First-principles data

| Formula | Space group | System | Method | Remark | Computed maximum gap around the Fermi energy [eV] | Computed electronic gap between occupied and empty levels [eV] |
|---|---|---|---|---|---|---|
| NaLi4NBr2 | R-3m, no. 166 | neutral Na monovacancy, 32-atom supercell | r2SCAN meta-GGA | doubtful: the moment doesn't fit the electron count, so bands are partly filled on this k-mesh | 2.537 | 0.000 |
| LuSBr | Pmmn, no. 59 | neutral antisite Br on the S sublattice, 24-atom supercell | rVV10 | - | 2.667 | 0.000 |
| ordered Sc1.5Al1.5NO3 | C2/m, no. 12 | - | HSE06 hybrid DFT | - | 4.310 | 4.310 |
| CsSnGaF6 | P1 | neutral F vacancy (site 2 of 6), 27-atom cell | r2SCAN meta-GGA | - | 1.980 | 1.454 |